Crystal; Case; Method; Remark; Energy relative to the polar orthorhombic Pca2_1 film [meV per formula unit]
orthorhombic antipolar polymorph of Hf0.5Zr0.5O2 with Pbca symmetry; in-plane cell vectors of the polar phase's (001) plane scaled by -3% biaxial strain, own orientation of lowest energy, one special quasi-random Hf16Zr16O64 cell; r2SCAN+rVV10; not checked against measurements; -94.9
ZrO2:Ti (Pca2₁, Ti on 6.25% of cation sites); in-plane cell vectors of the polar phase's (111) plane scaled by 0% biaxial strain, own orientation of lowest energy, one special quasi-random Zr30Ti2O64 cell; GGA-PBEsol; not checked against measurements; 0.0
HfO2 in the tetragonal P42/nmc phase; εxx = εyy = -2% referred to the polar phase's (101) plane, this phase's own lowest-energy orientation; LDA; the same calculation in r2SCAN+rVV10 missed its lab check; 69.4
Mg-doped monoclinic HfO2 (P21/c) with Mg on 3.12% of cation sites and charge-compensating vacancies on 1.56% of O sites; in-plane cell vectors of the polar phase's (001) plane scaled by -1% biaxial strain, own orientation of lowest energy, one special quasi-random Hf31MgO63 cell; GGA-PBEsol; not checked against measurements; -49.8
orthorhombic antipolar Hf0.5Zr0.5O2 (space group No. 61, Pbca) containing cerium on 6.25% of its cation sites; in-plane cell vectors of the polar phase's (111) plane scaled by 0% biaxial strain, own orientation of lowest energy, one special quasi-random Hf15Zr15Ce2O64 cell; LDA; not checked against measurements; -11.2
monoclinic (P21/c) Hf0.5Zr0.5O2 with Ge on 6.25% of the cation sites; clamped to the polar phase's (111) plane at 0% biaxial strain, in its own lowest orientation, one quasi-random Hf15Zr15Ge2O64 cell; HSE06 on r2SCAN+rVV10 geometries; "not checked against measurements; the monoclinic phase is strongly distorted"; -10.4
tetragonal (P42/nmc) Hf0.5Zr0.5O2 with La on 6.25% of the cation sites and compensating vacancies on 1.56% of the O sites; clamped to the polar phase's (111) plane at 0% biaxial strain, in its own lowest orientation, one quasi-random Hf15Zr15La2O63 cell; LDA; "the same calculation in r2SCAN+rVV10 missed its lab check; the tetragonal cell is distorted, and is tetragonal only on average"; 6.2
monoclinic (P21/c) ZrO2 with Gd on 6.25% of the cation sites and compensating vacancies on 1.56% of the O sites; clamped to the polar phase's (001) plane at -2% biaxial strain, in its own lowest orientation, one quasi-random Zr30Gd2O63 cell; r²SCAN; not checked against measurements; -22.0
ZrO2, tetragonal, S.G. P42/nmc, 6.25% of cation sites occupied by Si; in-plane cell vectors of the polar phase's (111) plane scaled by +1% biaxial strain, own orientation of lowest energy, one special quasi-random Zr30Si2O64 cell; HSE06 on r2SCAN+rVV10 geometries; "the same calculation in r2SCAN+rVV10 missed its lab check; the polar phase is strongly distorted; the tetragonal cell is distorted, and is tetragonal only on average"; -30.0
orthorhombic antipolar HfO2 (space group No. 61, Pbca) containing titanium on 6.25% of its cation sites; in-plane cell vectors of the polar phase's (111) plane scaled by +2% biaxial strain, own orientation of lowest energy, one special quasi-random Hf30Ti2O64 cell; GGA-PBEsol; not checked against measurements; 2.0
polar Pca2₁ ZrO2 containing Y on 6.25% of cation sites together with compensating O-site vacancies on 1.56% of O sites; in-plane cell vectors of the polar phase's (111) plane scaled by +1% biaxial strain, own orientation of lowest energy, one special quasi-random Zr30Y2O63 cell; r²SCAN; not checked against measurements; 0.0
antipolar orthorhombic (Pbca) ZrO2; clamped to the polar phase's (001) plane at +2% biaxial strain, in its own lowest orientation; r²SCAN; not checked against measurements; -12.6
orthorhombic antipolar HfO2 (space group No. 61, Pbca) containing cerium on 6.25% of its cation sites; in-plane cell vectors of the polar phase's (111) plane scaled by +1% biaxial strain, own orientation of lowest energy, one special quasi-random Hf30Ce2O64 cell; r²SCAN; not checked against measurements; -8.2
Y-doped monoclinic Hf0.5Zr0.5O2 (P21/c) with Y on 6.25% of cation sites and charge-compensating vacancies on 1.56% of O sites; in-plane cell vectors of the polar phase's (111) plane scaled by +1% biaxial strain, own orientation of lowest energy, one special quasi-random Hf15Zr15Y2O63 cell; r2SCAN+rVV10; "not checked against measurements; the monoclinic phase is strongly distorted"; 55.9
Hf0.5Zr0.5O2:Ti (Pca2₁, Ti on 6.25% of cation sites); in-plane cell vectors of the polar phase's (111) plane scaled by +1% biaxial strain, own orientation of lowest energy, one special quasi-random Hf15Zr15Ti2O64 cell; LDA; not checked against measurements; 0.0
antipolar orthorhombic (Pbca) HfO2 with Si on 6.25% of the cation sites; clamped to the polar phase's (111) plane at -1% biaxial strain, in its own lowest orientation, one quasi-random Hf30Si2O64 cell; r²SCAN; not checked against measurements; 18.0
t-phase ZrO2 (P42/nmc) with 3.12% Ca (cation-site basis) and 1.56% compensating O vacancies (O-site basis); in-plane cell vectors of the polar phase's (001) plane scaled by +1% biaxial strain, own orientation of lowest energy, one special quasi-random Zr31CaO63 cell; r2SCAN+rVV10; this method missed its lab check; 25.7
monoclinic (P21/c) Hf0.5Zr0.5O2 with Gd on 6.25% of the cation sites and compensating vacancies on 1.56% of the O sites; clamped to the polar phase's (001) plane at +1% biaxial strain, in its own lowest orientation, one quasi-random Hf15Zr15Gd2O63 cell; r2SCAN+rVV10; not checked against measurements; -21.8
Sr-doped monoclinic ZrO2 (P21/c) with Sr on 3.12% of cation sites and charge-compensating vacancies on 1.56% of O sites; in-plane cell vectors of the polar phase's (111) plane scaled by +1% biaxial strain, own orientation of lowest energy, one special quasi-random Zr31SrO63 cell; HSE06 on r2SCAN+rVV10 geometries; not checked against measurements; 27.1
charge-compensated Sc-doped Hf0.5Zr0.5O2, space group Pbcn (No. 60), 6.25% cation-site doping, 1.56% of O sites vacant; in-plane cell vectors of the polar phase's (001) plane scaled by -3% biaxial strain, own orientation of lowest energy, one special quasi-random Hf15Zr15Sc2O63 cell; r2SCAN+rVV10; not checked against measurements; 44.2
barium-doped HfO2, antipolar orthorhombic phase (Pbca), 3.12% of cation sites doped, 1.56% of oxygen sites vacant as compensation; in-plane cell vectors of the polar phase's (001) plane scaled by +3% biaxial strain, own orientation of lowest energy, one special quasi-random Hf31BaO63 cell; HSE06 on r2SCAN+rVV10 geometries; not checked against measurements; -23.9
monoclinic (P21/c) ZrO2 with Mg on 3.12% of the cation sites and compensating vacancies on 1.56% of the O sites; clamped to the polar phase's (001) plane at -3% biaxial strain, in its own lowest orientation, one quasi-random Zr31MgO63 cell; r2SCAN+rVV10; not checked against measurements; -22.3
polar orthorhombic (Pca21) ZrO2 with Ba on 3.12% of the cation sites and compensating vacancies on 1.56% of the O sites; clamped to the polar phase's (111) plane at -3% biaxial strain, in its own lowest orientation, one quasi-random Zr31BaO63 cell; LDA; not checked against measurements; 0.0
antipolar orthorhombic (Pbca) ZrO2 with Al on 6.25% of the cation sites and compensating vacancies on 1.56% of the O sites; clamped to the polar phase's (111) plane at 0% biaxial strain, in its own lowest orientation, one quasi-random Zr30Al2O63 cell; LDA; not checked against measurements; 7.6
ZrO2:Ce (Pca2₁, Ce on 6.25% of cation sites); in-plane cell vectors of the polar phase's (111) plane scaled by +3% biaxial strain, own orientation of lowest energy, one special quasi-random Zr30Ce2O64 cell; HSE06 on r2SCAN+rVV10 geometries; not checked against measurements; 0.0
Al-doped monoclinic Hf0.5Zr0.5O2 (P21/c) with Al on 6.25% of cation sites and charge-compensating vacancies on 1.56% of O sites; in-plane cell vectors of the polar phase's (111) plane scaled by -1% biaxial strain, own orientation of lowest energy, one special quasi-random Hf15Zr15Al2O63 cell; r2SCAN+rVV10; "not checked against measurements; the monoclinic phase is strongly distorted"; 3.7
tetragonal (P42/nmc) ZrO2 with Ge on 6.25% of the cation sites; clamped to the polar phase's (001) plane at -2% biaxial strain, in its own lowest orientation, one quasi-random Zr30Ge2O64 cell; LDA; the same calculation in r2SCAN+rVV10 missed its lab check; -42.7
charge-compensated Al-doped HfO2, space group Pbcn (No. 60), 6.25% cation-site doping, 1.56% of O sites vacant; in-plane cell vectors of the polar phase's (111) plane scaled by +1% biaxial strain, own orientation of lowest energy, one special quasi-random Hf30Al2O63 cell; r2SCAN+rVV10; not checked against measurements; 46.4
monoclinic (P21/c) Hf0.5Zr0.5O2 with Mg on 3.12% of the cation sites and compensating vacancies on 1.56% of the O sites; clamped to the polar phase's (111) plane at 0% biaxial strain, in its own lowest orientation, one quasi-random Zr16Hf15MgO63 cell; r²SCAN; "not checked against measurements; the monoclinic phase is strongly distorted"; 28.6
Sr-doped monoclinic HfO2 (P21/c) with Sr on 3.12% of cation sites and charge-compensating vacancies on 1.56% of O sites; in-plane cell vectors of the polar phase's (001) plane scaled by 0% biaxial strain, own orientation of lowest energy, one special quasi-random Hf31SrO63 cell; LDA; not checked against measurements; -30.6
polar orthorhombic (Pca21) Hf0.5Zr0.5O2 with Ca on 3.12% of the cation sites and compensating vacancies on 1.56% of the O sites; clamped to the polar phase's (111) plane at -2% biaxial strain, in its own lowest orientation, one quasi-random Zr16Hf15CaO63 cell; r²SCAN; not checked against measurements; 0.0
tetragonal (P42/nmc) Hf0.5Zr0.5O2 with Ga on 6.25% of the cation sites and compensating vacancies on 1.56% of the O sites; clamped to the polar phase's (111) plane at +2% biaxial strain, in its own lowest orientation, one quasi-random Hf15Zr15Ga2O63 cell; r²SCAN; "the same calculation in r2SCAN+rVV10 missed its lab check; the tetragonal cell is distorted, and is tetragonal only on average"; 3.3